Computed values

LDA predicts that Al₂InGaPSb₃ (Amm2, no. 38) has a lowest optical phonon at the zone centre (negative if imaginary) of 29.74 cm⁻¹.
WC gives BaTiMnAs₂O (Pmmm, no. 47) a density of states within about 0.4 eV of the Fermi level of 0.541 states/eV per atom, a spin polarisation near the Fermi level of -5.42 % and a largest spin moment on one atom of 3.179 μB.
PBEsol predicts that Cs₂RbBr₃F₆ (C2/m, no. 12) has a volume of 29 Å³/atom.
HSE06 gives MgCdSe2 (P4/mmm) a calculated band gap of 0.4 eV.
SG4 gives ScAgCuIn (F4̄3m, no. 216) a lowest optical phonon at the zone centre (negative if imaginary) of 106.8 cm⁻¹.
r2SCAN+D3(BJ) predicts that Al₂Ge₂O₇ (C2/m, no. 12) (remark: doubtful) has a hole mass (harmonic mean over directions) of 1.759 m_e.
r²SCAN predicts that Ga₂Al₂N₃P (Cmm2, no. 35) (biaxially strained by +1.5% in the (001) plane) has an energy relative to the unstrained cell of 4.130 meV/atom and a mean in-plane stress, positive in tension of 3.387 GPa.
LDA (VWN) predicts that ZrW2S2Se4 (P-3m1) has a density of states within about 0.2 eV of the Fermi level of 0.347 states/eV per atom.